DFT results

* P segregated at the Σ5 (210)[001] symmetric tilt grain boundary in fcc Rh, one solute per 0.81 nm² of boundary area: r2SCAN (remark: this method missed its lab check) segregation energy at the most stable site, relative to a substitutional site in bulk Rh (negative = favorable segregation) -1.89 eV